Task: estimate the r2SCAN result for Sc2GaSb (space group Cmcm, no. 63).
Answer: gallium electric field gradient (V_zz) -4.08 ×10²¹ V/m², electric field gradient asymmetry η at the gallium nucleus 0.73, magnitude of the Ga quadrupole coupling constant 16.9 MHz, Ga NQR frequency ν_NQR (highest line) 9.14 MHz, antimony electric field gradient (V_zz) -2.10 ×10²¹ V/m² and electric field gradient asymmetry η at the antimony nucleus 0.50

Task: estimate the r²SCAN+rVV10 result for Cs4Rb3AgCl8 (space group C2/m).
Answer: energy above hull (E_hull) 72 meV per atom, cohesion energy 3.25 eV per atom and density 3.42 g/cc

Task: estimate the r2SCAN result for PdRuTe4 (space group P21/c, no. 14).
Answer: real dielectric function ε_1(633 nm) 6.7 and optical dielectric constant (imaginary part, 633 nm) 18

Task: estimate the r2SCAN result for Cs2Li2ZnF6 (space group R-3m).
Answer: closest Li–F contact distance 1.78 Å, closest Zn–F contact distance 2.06 Å and closest Cs–F contact distance 3.07 Å

Task: estimate the r²SCAN+rVV10 result for C9H12N2O5 (space group P21).
Answer: electron effective mass 4.10 mₑ

Q: What does r2SCAN give for 119Sn Mössbauer spectroscopy of Sr2AuZn4Sn3 (space group P-4m2, no. 115)?
A: The average Mössbauer isomer shift (IS) referenced to CaSnO3 or SnO2 is 1.88 mm/s.

Q: What does r2SCAN give for TiTa2Nb3 (space group C2/m)?
A: The nearest-neighbour spacing d(Nb–Nb) is 2.81 Å, the closest Ta–Nb contact distance is 2.83 Å and the closest Ti–Nb contact distance is 2.84 Å.

Q: What does r²SCAN+U+rVV10 give for Cs2AgNiCl6 (space group I4/mmm, no. 139)?
A: The calculated insulating-spin bandgap is 2.25 eV.